ωB97M-V/SMD//B3LYP-D4 predicts that the second intermediate in the aqueous cleavage of the Ge-O bond of Ge(OH)3-OGe(OH)3 (a cluster model of GeO2) by HF2⁻ (4 further explicit waters, etchant at 1 mol/L, associative path; at this point: adduct) has a bond order (Wiberg) of the Ge–O linkage to the departing fragment of 0.41, an intrinsic atomic orbital partial charge on the central germanium atom of 1.77 e, an IAO atomic charge on the departing O atom of -0.82 e and a WBI of the newly formed Ge–F bond of 0.50. ωB97M-V/SMD//B3LYP-D4 gives the third transition state in the aqueous cleavage of the Ge-O bond of GeF3-OSi(OH)3 (a cluster model of a silicate of Ge) by HCl (3 further explicit waters, etchant at 1 mol/L, its parts already together, associative path; at this point: H transfer) a bond order (Wiberg) of the Ge–O linkage to the departing fragment of 0.44, an intrinsic atomic orbital partial charge on the central germanium atom of 1.69 e and an IAO atomic charge on the departing O atom of -0.88 e. ωB97M-V/SMD//B3LYP-D4 gives the third transition state in the aqueous cleavage of the Ge-O bond of Ge(GeH3)2(OH)-OGeH3 (a cluster model of germanium's native oxide) by H3PO4 (3 further explicit waters, etchant at 1 mol/L, associative path; at this point: Ge-O breaks and 2 H transfers) a bond order (Wiberg) of the Ge–O linkage to the departing fragment of 0.11, an intrinsic atomic orbital partial charge on the central germanium atom of 0.87 e and an IAO atomic charge on the departing O atom of -0.81 e. ωB97M-V/SMD//B3LYP-D4 gives the first transition state in the aqueous cleavage of the Ge-O bond of Ge(OH)3-OSiH3 (a cluster model of SiGe's oxide) by OH⁻ (4 further explicit waters, etchant at 1 mol/L, associative path; at this point: Ge-O forms) a bond order (Wiberg) of the Ge–O linkage to the departing fragment of 0.65, an intrinsic atomic orbital partial charge on the central germanium atom of 1.72 e, an IAO atomic charge on the departing O atom of -1.01 e and a bond order (Wiberg) of the nascent Ge–O bond of 0.22. ωB97M-V/SMD//B3LYP-D4 gives the intermediate in the aqueous cleavage of the Ge-O bond of Ge(GeH3)3-OH (a cluster model of germanium) by water (3 further explicit waters, in pure water, associative path; at this point: adduct) a bond order (Wiberg) of the Ge–O linkage to the departing fragment of 0.30, an intrinsic atomic orbital partial charge on the central germanium atom of 0.37 e and an IAO atomic charge on the departing O atom of -0.72 e. ωB97M-V/SMD//B3LYP-D4 predicts that transition state 4 for HF-mediated Ge-O bond scission in Ge(OH)$_{3}$-OGe(OH)$_{3}$, a cluster model of GeO$_{2}$, in aqueous solution (1 further explicit water, etchant at 1 mol/L, associative path; at this point: Ge-O breaks) has a bond order (Wiberg) of the Ge–O linkage to the departing fragment of 0.11, an intrinsic atomic orbital partial charge on the central germanium atom of 1.82 e and an IAO atomic charge on the departing O atom of -0.84 e. ωB97M-V/SMD//B3LYP-D4 gives the second transition state in the aqueous cleavage of the Ge-O bond of GeH(GeH3)2-OH (a cluster model of germanium) by F⁻ (3 further explicit waters, etchant at 1 mol/L, associative path; at this point: Ge-O breaks and 2 H transfers) a bond order (Wiberg) of the Ge–O linkage to the departing fragment of 0.15, an intrinsic atomic orbital partial charge on the central germanium atom of 0.61 e and an IAO atomic charge on the departing O atom of -0.76 e. ωB97M-V/SMD//B3LYP-D4 gives the first transition state for cleavage of the Ge–O bond in the GeO$_{2}$ cluster model Ge(OH)$_{3}$-OGe(OH)$_{3}$ by OH⁻ in aqueous solution (6 further explicit waters, etchant at 1 mol/L, associative path; at this point: Ge-O forms and H transfer) a bond order (Wiberg) of the Ge–O linkage to the departing fragment of 0.70, an intrinsic atomic orbital partial charge on the central germanium atom of 1.71 e, an IAO atomic charge on the departing O atom of -0.96 e and a bond order (Wiberg) of the nascent Ge–O bond of 0.35.